- Y2AlBN4 (#187), in the unit cell of In2AlBN4: GGA-PBEsol calculated energy gap 0.00 eV
- MnCd2Bi3S6 (#12): AM05 (remark: not the ground state; doubtful: it includes the strain energy of another functional's geometry) formation energy from the elements -0.23 eV atom⁻¹